Relaxed structures from a DFT study of the aqueous oxidation of the Si-Si bond of SiF-Si across the dimer of a nine-atom cage cut from Si(100) and capped with H (a cluster model of silicon) by HO2⁻; 3 further explicit waters, multistep oxidation

They can include metastable forms and fragments. Learned potentials proposed many of the starting structures.

An intermediate (1 F, 20 H, 5 O and 9 Si atoms, charge -1, singlet), relaxed in B3LYP-D4 in a continuum of water:
35
pbc="F F F"
F 0.824 -2.096 2.34
Si 0.319 -1.044 0.995
Si 1.446 -2.395 -0.582
Si 0.42 -2.039 -2.662
Si -1.857 -2.607 -2.543
Si -2.969 -1.404 -0.858
Si -1.927 -1.747 1.216
Si -2.49 0.877 -1.065
Si -0.18 0.85 -0.613
Si 0.669 0.287 -2.733
O 1.068 0.304 1.849
O 1.746 0.087 3.161
O -0.088 2.716 2.614
O 1.928 4.24 1.494
O 3.213 1.834 0.743
H 2.872 -1.962 -0.702
H 1.472 -3.835 -0.19
H 1.072 -2.784 -3.778
H -2.507 -2.332 -3.857
H -1.995 -4.071 -2.291
H -4.419 -1.755 -0.856
H -2.638 -0.896 2.219
H -2.046 -3.155 1.697
H -3.269 1.62 -0.031
H -2.851 1.46 -2.39
H 0.251 2.241 -0.281
H -0.036 0.942 -3.873
H 2.121 0.603 -2.874
H 1.597 -0.877 3.283
H 0.251 1.833 2.345
H -0.066 2.708 3.582
H 1.169 3.765 1.913
H 1.545 4.686 0.723
H 2.843 2.72 0.949
H 2.512 1.227 1.053
